{"formula": "A15 Mo3Al", "sg": "Pm-3n", "case": "Si substituting for Al, 1 in 8", "xc": "DFT-PBEsol", "average DOS within approximately ±0.4 eV of the Fermi level [states/eV per atom]": 0.451}
{"formula": "AgCu5P", "sg": "P4/mmm", "case": "neutral Cu vacancy (12-fold site), 28-atom cell", "xc": "DFT-r2SCAN", "average DOS within approximately ±0.4 eV of the Fermi level [states/eV per atom]": 0.349}